formula & space group & case & method & result \\
\hline
intermetallic CaV$_2$Ga$_4$ & I4/mmm & - & PBEsol+DMFT & maximum PM-phase persistent d-shell moment 0.744 μB; maximum equal-time d-shell moment 2.049 μB; mass enhancement m*/m 1.792 \\
intermetallic Ni$_2$Cu & I4$_1$/amd & - & PBEsol+DMFT & maximum PM-phase persistent d-shell moment 0.310 μB; maximum equal-time d-shell moment 1.020 μB; mass enhancement m*/m 2.234 \\
intermetallic FeCo$_2$Ni$_4$ & R3m & - & PBEsol+DMFT & maximum PM-phase persistent d-shell moment 1.792 μB; maximum equal-time d-shell moment 2.370 μB \\
Ti$_5$CrC$_2$N$_4$ & P1 & neutral vacancy on the titanium sublattice (VTi) (site 1 of 5), 24 atoms per supercell & PBEsol+DMFT & maximum PM-phase persistent d-shell moment 2.330 μB; maximum equal-time d-shell moment 2.759 μB \\
intermetallic Nb$_5$WSn$_2$ & P$\bar{4}$m2 & - & PBEsol+DMFT & maximum PM-phase persistent d-shell moment 0.122 μB; maximum equal-time d-shell moment 1.738 μB; mass enhancement m*/m 1.103 \\
strontium copper oxide (SrCuO$_2$) & Cmcm & tungsten replacing copper (WCu), W doping level: 25% & PBEsol+DMFT & maximum PM-phase persistent d-shell moment 0.000 μB; maximum equal-time d-shell moment 0.231 μB \\
intermetallic Fe$_4$Pt$_3$Ni & P4/mmm & copper replacing platinum (CuPt) (site 2 of 2), Cu doping level: 16.7% & PBEsol+DMFT & maximum PM-phase persistent d-shell moment 2.586 μB; maximum equal-time d-shell moment 2.807 μB \\
intermetallic Fe$_5$CoPd$_2$Pt$_2$ & Pmm2 & - & PBEsol+DMFT & maximum PM-phase persistent d-shell moment 2.735 μB; maximum equal-time d-shell moment 2.902 μB \\